Simulation summary

We ran r²SCAN on an O atom (bonded to 3 In and 1 Zn; 2.80 Å from the defect) at an O vacancy holding two H (charge +2; as one H on metal and a hydroxyl; the missing O was bonded to 3 In; nearest metals In at 1.8 Å, In at 2.5 Å, In at 2.7 Å, Zn at 3.3 Å and In at 3.5 Å) in amorphous 3:1:1 indium-gallium-zinc oxide (remark: such values missed their lab check; a learned potential made the glass) and found that its oxygen-17 quadrupolar coupling C_Q is 2.47 MHz and its asymmetry parameter η of the electric field gradient tensor is 0.76.
When t-phase HfO2 (P42/nmc) with 3.12% Mg (cation-site basis) and 1.56% compensating O vacancies (O-site basis) (epitaxial constraint: polar phase (001), biaxial strain -3%, orientation of lowest energy for this phase, 1 SQS, Hf31MgO63) is calculated with GGA-PBEsol (remark: the same calculation in r2SCAN+rVV10 missed its lab check; the tetragonal cell is distorted, and is tetragonal only on average), the relative energy (polar Pca2_1 film = 0) is 17.5 meV per formula unit.